r²SCAN predicts that heavily doped Ge (Fd-3m) with Ti substituting for 0.781% of the host atoms (3.4×10²⁰ cm⁻³) (neutral dopants in a periodic supercell, undoped r2SCAN lattice parameters, without SOC, CBM taken at L) (remark: not checked against measurements) has a mean E − E<sub>VBM</sub> of the Ti d level in the CB of 0.790 eV, a minimum energy E<sub>min</sub> of the Ti d-derived band in the CB (vs. VBM) of 0.48 eV, an E<sub>top</sub> − E<sub>VBM</sub> for the Ti d level in the conduction band of 1.52 eV, an occupied fraction of the conduction-band titanium d level of 0.0 % and a fraction of the conduction-band Ti d level localized on Ti of 61 %.
LAK on r²SCAN geometries gives Si<sub>3</sub>Ge (space group P-4m2) in which Ti replaces 6.25% of the Ge atoms (7.5×10²⁰ cm⁻³) (ordered alloy, periodically repeated neutral dopants, lattice constants fixed at the undoped r2SCAN values, no SOC) (remark: not checked against measurements) a mean E − E<sub>VBM</sub> of the Ti d level in the CB of 1.47 eV, a minimum energy E<sub>min</sub> of the Ti d-derived band in the CB (vs. VBM) of 0.89 eV, an E<sub>top</sub> − E<sub>VBM</sub> for the Ti d level in the conduction band of 2.63 eV, an occupied fraction of the conduction-band titanium d level of 0.0 % and a fraction of the conduction-band Ti d level localized on Ti of 57 %.